Simulation summary

- a-InGaZnO4 model prepared by cooling at 3 K/ps, O atom (of those within 4 Å) whose 1s level changes most at interstitial H (charge -1): HSE06 ΔSCF on r2SCAN geometries (remark: not checked against measurements; a learned potential made the glass; without the cell's charged background, about 0.2 eV higher per unit of positive charge; most sites include a lasting rearrangement of the glass; most sites probably have a lower form) O 1s core-level shift (CLS) averaged over the 3 sites with 1 In, 1 Ga and 1 Zn as bonded neighbours, referenced to the mean O binding energy in the defect-free film -0.43 eV, O 1s core-level shift (CLS) averaged over the 3 sites with 1 In, 1 Ga and 2 Zn as bonded neighbours, referenced to the mean O binding energy in the defect-free film -0.04 eV